Q: What does r2SCAN give for Mg8RhPd2 (C2/m)?
A: The L* (CIELAB colour) is 84, the CIELAB red-green coordinate a* is 5, the color parameter b* is 1 and the metric chroma C*ab is 5.

Q: What does r2SCAN give for SrMgGaGe2 (I-4m2)?
A: The L* (CIELAB colour) is 78, the CIELAB red-green coordinate a* is -2, the color parameter b* is -3 and the metric chroma C*ab is 3.

Q: What does r2SCAN give for SrRhGe2Si (I4mm)?
A: The L* (CIELAB colour) is 77, the CIELAB red-green coordinate a* is 9, the color parameter b* is 11 and the metric chroma C*ab is 15.

Q: What does r2SCAN give for CaRuRhSi2 (I-4m2)?
A: The L* (CIELAB colour) is 75, the CIELAB red-green coordinate a* is 2, the color parameter b* is 5 and the metric chroma C*ab is 6.

Task: estimate the r2SCAN result for Ta2Nb3In (P4/mmm).
Answer: L* (CIELAB colour) 80, CIELAB red-green coordinate a* 1, color parameter b* 2 and metric chroma C*ab 2

Q: What does r2SCAN give for Ti4Sn2CN (P-3m1)?
A: The L* (CIELAB colour) is 76, the CIELAB red-green coordinate a* is -1, the color parameter b* is 4 and the metric chroma C*ab is 4.

Task: estimate the r2SCAN result for YMgAg (Pnma).
Answer: L* (CIELAB colour) 84, CIELAB red-green coordinate a* 1, color parameter b* 11 and metric chroma C*ab 11

Task: estimate the r2SCAN result for CaRh6Se8 (R-3).
Answer: L* (CIELAB colour) 74, CIELAB red-green coordinate a* 1, color parameter b* 3 and metric chroma C*ab 3

Task: estimate the r2SCAN result for Ta3PdAg (I4mm).
Answer: L* (CIELAB colour) 79, CIELAB red-green coordinate a* 0.00, color parameter b* 3 and metric chroma C*ab 3

Task: estimate the r2SCAN result for YPt2CuGa (I-4m2).
Answer: L* (CIELAB colour) 76, CIELAB red-green coordinate a* 5, color parameter b* 2 and metric chroma C*ab 5

Q: What does r2SCAN give for Rh5B4 (P63/mmc)?
A: The L* (CIELAB colour) is 73, the CIELAB red-green coordinate a* is 4, the color parameter b* is 1 and the metric chroma C*ab is 4.

Task: estimate the r2SCAN result for ScRhPdBi (F-43m).
Answer: L* (CIELAB colour) 73, CIELAB red-green coordinate a* -6, color parameter b* 3 and metric chroma C*ab 6

Task: estimate the r2SCAN result for Sr3Pt2P4 (C2/m).
Answer: L* (CIELAB colour) 66, CIELAB red-green coordinate a* -2, color parameter b* -3 and metric chroma C*ab 4

Task: estimate the r2SCAN result for ScCoNiP2 (I-4m2).
Answer: L* (CIELAB colour) 76, CIELAB red-green coordinate a* 3, color parameter b* 2 and metric chroma C*ab 3

Q: What does r²SCAN+rVV10 give for Y5Sb4Se (I4/mmm)?
A: The L* (CIELAB colour) is 68, the CIELAB red-green coordinate a* is 0.00, the color parameter b* is 1 and the metric chroma C*ab is 1.

Task: estimate the r2SCAN result for Mn2Pd3Pt (Cmmm).
Answer: L* (CIELAB colour) 82, CIELAB red-green coordinate a* 0.00, color parameter b* -1 and metric chroma C*ab 1

Q: What does r2SCAN give for Pt2Ga (P63/mmc)?
A: The L* (CIELAB colour) is 80, the CIELAB red-green coordinate a* is 0.00, the color parameter b* is 7 and the metric chroma C*ab is 7.

Task: estimate the r2SCAN result for Li2Sb (P-62c).
Answer: L* (CIELAB colour) 70, CIELAB red-green coordinate a* 1, color parameter b* 1 and metric chroma C*ab 2

Q: What does r2SCAN give for BaMg2Al (Cmcm)?
A: The L* (CIELAB colour) is 83, the CIELAB red-green coordinate a* is -2, the color parameter b* is -2 and the metric chroma C*ab is 3.

Q: What does r2SCAN give for Ca3Au2Sn3 (Cmcm)?
A: The L* (CIELAB colour) is 77, the CIELAB red-green coordinate a* is -1, the color parameter b* is -2 and the metric chroma C*ab is 3.

Task: estimate the r2SCAN result for Ca3NiAu (C2/m).
Answer: L* (CIELAB colour) 80, CIELAB red-green coordinate a* 0.00, color parameter b* 5 and metric chroma C*ab 5

Q: What does r2SCAN give for Y2Pt4Zn5 (Fmmm)?
A: The L* (CIELAB colour) is 78, the CIELAB red-green coordinate a* is 3, the color parameter b* is 8 and the metric chroma C*ab is 9.

Q: What does r2SCAN give for Ba2AgAu2 (Immm)?
A: The L* (CIELAB colour) is 78, the CIELAB red-green coordinate a* is 0.00, the color parameter b* is 7 and the metric chroma C*ab is 7.

Q: What does r2SCAN give for SrLa2Ir9 (R-3m)?
A: The L* (CIELAB colour) is 83, the CIELAB red-green coordinate a* is 2, the color parameter b* is 2 and the metric chroma C*ab is 3.